First-principles data

We ran r²SCAN on HfZr₉Sn₂ (space group P4/mmm) and found that its G is 42.0 GPa, its E is 111 GPa, its Poisson ratio (ν) is 0.32, its volumetric mass density is 7.56 g/cm^3, its incompressibility K is 100 GPa and its elastic anisotropy (universal index) is 2.2.